{"formula": "orthorhombic HfSn2GeO8", "sg": "Cmm2, no. 35", "case": "neutral H interstitial defect, calculated in a cell of 24 atoms", "xc": "mBJ", "calculated widest band gap in the vicinity of the Fermi level [eV]": 3.296, "calculated energy gap between occupied and unoccupied states [eV]": 0.000}
{"formula": "orthorhombic IrCu2Al3", "sg": "Cmmm, no. 65", "xc": "PBEsol", "mean atomic volume [Å³ per atom]": 13}
{"formula": "MoWN2", "sg": "P-6m2", "xc": "r²SCAN", "density of electronic states g(E) within roughly 0.4 eV on either side of the Fermi level [states/eV per atom]": 0.509}
{"formula": "rhombohedral GaInAsSb", "sg": "R3m, no. 160", "xc": "PBEsol", "formation energy per atom [eV/atom]": -0.1}